Computed values

the reaction Cu(hfac)2(g) + 16/3 NH3(g) → Cu(s) + 3 C2H2(g) + 4 CO(g) + 8/3 N2(g) + 12 HF(g), hfac: hexafluoroacetylacetonate; rev-vdW-DF2 (remark: this method missed its lab check, putting depositions too far uphill); ΔE_rxn (electronic): 8.46 eV; ΔG at 200 °C with each gas at 1 bar: -4.16 eV; ΔG at 300 °C with each gas at 1 bar: -6.52 eV; ΔG at 400 °C with each gas at 1 bar: -8.89 eV